{"formula": "Ga-Zn-O in the amorphous phase (Ga:Zn at. ratio 5:1)", "case": "Ga atom (with a share of the trapped electrons; neighbours O at 1.84, 1.94 and 2.00 Å; nearest metal Ga at 2.46 Å; 1.52 Å from the defect) at an O vacancy (charge 0; the missing O was bonded to 3 Ga; nearest metals Ga at 1.5 Å, Ga at 1.6 Å, Ga at 2.1 Å, Ga at 3.6 Å and Ga at 3.7 Å)", "xc": "r²SCAN", "remark": "a learned potential made the glass", "gain of s electrons in the atom's sphere (relative to the same atom without the defect)": 0.11}
{"formula": "amorphous In-Ga-Zn oxide (In:Ga:Zn = 10:1:1)", "case": "In atom (with a share of the trapped electrons; neighbours O at 2.19, 2.23, 2.27 and 2.29 Å; nearest metal In at 3.10 Å; 3.23 Å from the defect) at interstitial H (charge -1; as a hydroxyl; nearest metals In at 2.7 Å, In at 2.8 Å, Zn at 2.9 Å, In at 3.2 Å and In at 3.3 Å)", "xc": "r²SCAN", "remark": "a learned potential made the glass; it may ionize in a larger cell; metals trap two of the electrons, and in HSE06 such forms are almost never as stable as charge +1", "gain of s electrons in the atom's sphere (relative to the same atom without the defect)": 0.10}
{"formula": "amorphous Ga-Zn oxide (Ga:Zn = 1:5)", "case": "Zn atom (with a share of the trapped electrons; neighbours O at 1.96, 1.98 and 2.23 Å; nearest metal Zn at 2.42 Å; 2.22 Å from the defect) at interstitial H (charge -1; as a hydroxyl; nearest metals Zn at 2.2 Å, Zn at 2.3 Å, Zn at 2.3 Å, Zn at 2.4 Å and Zn at 2.5 Å)", "xc": "r²SCAN", "remark": "a learned potential made the glass; it may ionize in a larger cell; metals trap two of the electrons, and in HSE06 such forms are almost never as stable as charge +1", "gain of s electrons in the atom's sphere (relative to the same atom without the defect)": 0.13}
{"formula": "amorphous In-Ga oxide (In:Ga = 1:2)", "case": "Ga atom (with a share of the trapped electrons; neighbours O at 1.92, 1.94, 2.04 and 2.21 Å; nearest metal Ga at 2.64 Å; 1.66 Å from the defect) at an O vacancy (charge 0; the missing O was bonded to 1 In and 3 Ga; nearest metals Ga at 1.6 Å, Ga at 1.7 Å, Ga at 2.3 Å, In at 2.7 Å and Ga at 3.2 Å)", "xc": "r²SCAN", "remark": "a learned potential made the glass", "gain of s electrons in the atom's sphere (relative to the same atom without the defect)": 0.07}
{"formula": "In-Ga-O in the amorphous phase (In:Ga at. ratio 2:1)", "case": "Ga atom (with a share of the trapped electrons; neighbours O at 1.89, 1.91, 2.08 and 2.08 Å; nearest metal In at 2.66 Å; 1.85 Å from the defect) at an O vacancy (charge 0; the missing O was bonded to 1 In and 2 Ga; nearest metals In at 1.8 Å, Ga at 1.8 Å, Ga at 2.7 Å, Ga at 3.0 Å and In at 3.6 Å)", "xc": "r²SCAN", "remark": "a learned potential made the glass; the structure isn't a minimum in HSE06; it may ionize in a larger cell", "gain of s electrons in the atom's sphere (relative to the same atom without the defect)": 0.08}
{"formula": "Ga-Zn-O in the amorphous phase (Ga:Zn at. ratio 1:2)", "case": "Zn atom (with a share of the trapped electrons; neighbours O at 2.00, 2.18 and 2.19 Å; nearest metal Ga at 2.52 Å; 1.5 Å from the defect) at an O vacancy (charge 0; the missing O was bonded to 2 Ga and 1 Zn; nearest metals Zn at 1.5 Å, Ga at 1.9 Å, Ga at 2.4 Å, Zn at 3.2 Å and Zn at 3.4 Å)", "xc": "r²SCAN", "remark": "a learned potential made the glass", "gain of s electrons in the atom's sphere (relative to the same atom without the defect)": 0.09}
{"formula": "In-Ga-O in the amorphous phase (In:Ga at. ratio 3:1)", "case": "In atom (with a share of the trapped electrons; neighbours O at 2.10, 2.15 and 2.24 Å; nearest metal In at 2.95 Å; 3.26 Å from the defect) at interstitial H (charge -1; as a hydroxyl; nearest metals Ga at 2.3 Å, In at 2.7 Å, In at 2.8 Å, In at 2.9 Å and In at 3.1 Å)", "xc": "r²SCAN", "remark": "a learned potential made the glass; metals trap two of the electrons, and in HSE06 such forms are almost never as stable as charge +1; includes a lasting rearrangement of the glass", "gain of s electrons in the atom's sphere (relative to the same atom without the defect)": 0.14}
{"formula": "amorphous In-Ga-Zn oxide (In:Ga:Zn = 2:1:1)", "case": "In atom (with a share of the trapped electrons; neighbours O at 2.10, 2.10, 2.21, 2.32 and 2.33 Å; nearest metal In at 2.89 Å; 2.29 Å from the defect) at an O vacancy (charge 0; the missing O was bonded to 3 In and 1 Zn; nearest metals In at 1.8 Å, Zn at 2.1 Å, In at 2.3 Å, In at 2.3 Å and Ga at 3.3 Å)", "xc": "r²SCAN", "remark": "a learned potential made the glass", "gain of s electrons in the atom's sphere (relative to the same atom without the defect)": 0.06}
{"formula": "amorphous InGaZnO4", "case": "Zn atom (with a share of the trapped electrons; neighbours O at 1.98 and 2.19 Å; H at 1.70 Å; nearest metal Ga at 2.51 Å; 1.42 Å from the defect) at an O vacancy with one H 2.1 Å away (charge -1; as H on metal; the missing O was bonded to 1 Ga and 2 Zn; the metals nearest to the vacant site are Zn at 1.4 Å, Ga at 1.6 Å, Zn at 2.8 Å, Zn at 3.4 Å and Zn at 3.6 Å)", "xc": "r²SCAN", "remark": "a learned potential made the glass; metals trap two of the electrons, and in HSE06 such forms are almost never as stable as charge +1", "gain of s electrons in the atom's sphere (relative to the same atom without the defect)": 0.07}
{"formula": "In-Zn-O in the amorphous phase (In:Zn at. ratio 5:1)", "case": "In atom (with a share of the trapped electrons; neighbours O at 2.21, 2.26, 2.27 and 2.44 Å; nearest metal Zn at 2.73 Å; 2.05 Å from the defect) at an O vacancy (charge 0; the missing O was bonded to 2 In and 1 Zn; nearest metals Zn at 1.7 Å, In at 2.1 Å, In at 2.5 Å, Zn at 2.7 Å and In at 3.0 Å)", "xc": "r²SCAN", "remark": "a learned potential made the glass; it may ionize in a larger cell", "gain of s electrons in the atom's sphere (relative to the same atom without the defect)": 0.16}
{"formula": "In-Zn-O in the amorphous phase (In:Zn at. ratio 1:1)", "case": "In atom (with a share of the trapped electrons; neighbours O at 2.08, 2.14, 2.31 and 2.39 Å; nearest metal Zn at 2.51 Å; 3.5 Å from the defect) at interstitial H (charge -1; as a hydroxyl; nearest metals Zn at 2.5 Å, In at 2.6 Å, In at 2.8 Å, Zn at 2.8 Å and In at 3.5 Å)", "xc": "r²SCAN", "remark": "a learned potential made the glass; it may ionize in a larger cell; metals trap two of the electrons, and in HSE06 such forms are almost never as stable as charge +1; includes a lasting rearrangement of the glass", "gain of s electrons in the atom's sphere (relative to the same atom without the defect)": 0.16}
{"formula": "non-crystalline In–Ga–Zn oxide with [In]:[Ga]:[Zn] = 2:1:2", "case": "Zn atom (with a share of the trapped electrons; neighbours O at 1.95, 2.01 and 2.07 Å; nearest metal Ga at 2.41 Å; 1.89 Å from the defect) at an O vacancy holding one H (charge -1; as H on metal; the missing O was bonded to 1 In, 1 Ga and 1 Zn; nearest metals Ga at 1.8 Å, Zn at 1.9 Å, Zn at 2.5 Å, In at 2.7 Å and Ga at 3.6 Å)", "xc": "r²SCAN", "remark": "a learned potential made the glass; it may ionize in a larger cell; metals trap two of the electrons, and in HSE06 such forms are almost never as stable as charge +1", "gain of s electrons in the atom's sphere (relative to the same atom without the defect)": 0.08}
{"formula": "amorphous In-Zn oxide (In:Zn = 2:1)", "case": "In atom (with a share of the trapped electrons; neighbours O at 2.11, 2.25, 2.31 and 2.43 Å; nearest metal In at 2.78 Å; 1.88 Å from the defect) at an O vacancy (charge 0; the missing O was bonded to 3 In; nearest metals In at 1.9 Å, In at 2.0 Å, In at 2.5 Å, Zn at 3.0 Å and Zn at 3.1 Å)", "xc": "r²SCAN", "remark": "a learned potential made the glass", "gain of s electrons in the atom's sphere (relative to the same atom without the defect)": 0.13}
{"formula": "non-crystalline In–Ga–Zn oxide with [In]:[Ga]:[Zn] = 1:4:1", "case": "Ga atom (with a share of the trapped electrons; neighbours O at 1.89, 1.91 and 1.98 Å; nearest metal Ga at 2.52 Å; 1.63 Å from the defect) at an O vacancy (charge 0; the missing O was bonded to 2 Ga and 1 Zn; nearest metals Ga at 1.5 Å, Ga at 1.6 Å, Zn at 2.7 Å, Ga at 3.0 Å and Ga at 3.5 Å)", "xc": "r²SCAN", "remark": "a learned potential made the glass", "gain of s electrons in the atom's sphere (relative to the same atom without the defect)": 0.11}
{"formula": "non-crystalline In–Ga–Zn oxide with [In]:[Ga]:[Zn] = 1:3:6", "case": "Ga atom (with a share of the trapped electrons; neighbours O at 1.88, 1.89 and 1.96 Å; nearest metal Ga at 2.39 Å; 1.73 Å from the defect) at an O vacancy with one H 3.7 Å away (charge -1; as H on metal; the missing O was bonded to 1 Ga and 3 Zn; the metals nearest to the vacant site are Ga at 1.3 Å, Ga at 1.7 Å, Zn at 2.3 Å, Zn at 3.3 Å and Zn at 3.4 Å)", "xc": "r²SCAN", "remark": "a learned potential made the glass; metals trap two of the electrons, and in HSE06 such forms are almost never as stable as charge +1", "gain of s electrons in the atom's sphere (relative to the same atom without the defect)": 0.11}
{"formula": "amorphous In-Ga oxide (In:Ga = 1:1)", "case": "In atom (with a share of the trapped electrons; neighbours O at 2.14, 2.22, 2.23, 2.25 and 2.42 Å; nearest metal Ga at 2.64 Å; 2.36 Å from the defect) at an O vacancy holding one H (charge -1; as H on metal; the missing O was bonded to 3 In and 1 Ga; nearest metals Ga at 1.5 Å, In at 2.4 Å, In at 2.4 Å, In at 2.5 Å and Ga at 3.6 Å)", "xc": "r²SCAN", "remark": "a learned potential made the glass; it may ionize in a larger cell; metals trap two of the electrons, and in HSE06 such forms are almost never as stable as charge +1", "gain of s electrons in the atom's sphere (relative to the same atom without the defect)": 0.12}
{"formula": "non-crystalline In–Ga–Zn oxide with [In]:[Ga]:[Zn] = 2:1:3", "case": "Zn atom (with a share of the trapped electrons; neighbours O at 1.97, 2.00 and 2.01 Å; nearest metal In at 2.65 Å; 2.88 Å from the defect) at an O vacancy holding one H (charge -1; as H on metal; the missing O was bonded to 1 Ga and 3 Zn; nearest metals Ga at 1.8 Å, Zn at 1.9 Å, Zn at 2.5 Å, Zn at 2.9 Å and Zn at 3.3 Å)", "xc": "r²SCAN", "remark": "a learned potential made the glass; it may ionize in a larger cell; metals trap two of the electrons, and in HSE06 such forms are almost never as stable as charge +1", "gain of s electrons in the atom's sphere (relative to the same atom without the defect)": 0.07}
{"formula": "Ga-Zn-O in the amorphous phase (Ga:Zn at. ratio 1:1)", "case": "Zn atom (with a share of the trapped electrons; neighbours O at 1.92, 2.04 and 2.14 Å; nearest metal Ga at 2.35 Å; 2.36 Å from the defect) at an O vacancy holding one H (charge -1; as H on metal; the missing O was bonded to 2 Ga and 1 Zn; nearest metals Ga at 1.8 Å, Ga at 1.8 Å, Zn at 2.4 Å, Zn at 3.0 Å and Zn at 3.3 Å)", "xc": "r²SCAN", "remark": "a learned potential made the glass; metals trap two of the electrons", "gain of s electrons in the atom's sphere (relative to the same atom without the defect)": 0.09}